Computed values

amorphous mixed oxide of indium, gallium and zinc in the atomic proportions 3:1:1, Zn atom (bonded to 4 O; 3.66 Å from the defect) at an O vacancy (charge 0; the missing O was bonded to 2 In and 2 Zn; nearest metals Zn at 1.6 Å, Zn at 1.8 Å, In at 1.8 Å, In at 2.5 Å and Zn at 3.7 Å) by LAK on r2SCAN geometries (remark: such values missed their lab check; a learned potential made the glass) → ⁶⁷Zn quadrupole coupling C_Q (eQV_zz/h) -30.9 MHz
beta-Ga2O3, Ba dopant on a Ga site (BaGa), tetrahedrally coordinated Ga site, charge state -1, free-carrier scattering neglected, defect concentration 1 × 10²⁰ cm⁻³ by HSE06 (partly with r2SCAN force constants) + T-matrix and Boltzmann transport (remark: the same calculation in r2SCAN missed its lab check on dopants that give free carriers; the defect's scattering is probably a little low; the longest shear waves are probably too slow) → average phonon-defect relaxation rate 1/τ at 1 THz, force-constant change only 3.6 ns⁻¹
wurtzite AlN (space group #186), Os dopant on an Al site (OsAl), charge -1, spin 1, about C3v symmetry, nucleus: Al with 4 N at 1.82 to 1.90 Å, 3.14 Å from the atom with the most spin, mean of 6 alike by PBEsol on HSE06 geometries (remark: the isotropic part lacks core polarization) → isotropic ²⁷Al HFCC 12.6 MHz, b(²⁷Al) = (A∥ − A_iso)/2 -0.82 MHz
gas-phase reaction Al(CH3)3 + SiCl(OSiH3)3 → Al(CH3)2Cl + Si(CH3)(OSiH3)3, second reactant: a molecular model of a chloride; surface modeled: silica by ωB97X-D3(BJ) → reaction entropy change ΔS at 298 K and a pressure of 1 bar -13.3 J/(mol K)
reaction Si3H8* → SiH3SiH2* + SiH3* on Co/Si-terminated CoSi(100) precovered with 1.9 (EtCp) per nm², A = 1.56 nm² by optB88-vdW//rev-vdW-DF2 (remark: the same calculation in rev-vdW-DF2 missed its lab check on clean surfaces' barriers; the clean surface's cell may differ in width) → TS energy shift, covered minus clean surface, gas-referenced 0.53 eV
amorphous GaZnO_x (Ga/Zn = 1/5), O atom (bonded to 4 Zn at 1.91 to 2.03 Å), undefected host, quenched structure no. 3 by r2SCAN with semicore states (remark: such values missed their lab check; a learned potential made the glass; the sign means little, as η is near 1) → ¹⁷O quadrupolar coupling constant C_Q 2.12 MHz
bond scission SiH3CH3* → SiH2CH3* + H* on Ru/Si-terminated CsCl-structure RuSi(110) bearing 6.2 coadsorbed CO per nm², A = 0.97 nm² by rev-vdW-DF2 (remark: not checked against measurements; it may split as it lands) → reaction energy at infinite separation of the adsorbed species -0.27 eV
diamond (C), H-Al pair (H_i–Al_C), spin state with total moment 1 μB for defect charge -1 and 0 μB for defect charge -2 by HSE06 hybrid DFT (remark: the pair isn't bound at some charges; such energies were too low in their lab check) → vertical optical emission energy, conduction band to defect, charge -1 before capture 0.17 eV, vertical electron photoionization energy of the defect in charge state -2 0.61 eV, vertical luminescence energy for valence-band hole capture, initial defect charge -2 4.69 eV, vertical valence-band-to-defect transition energy, initial charge -1 5.13 eV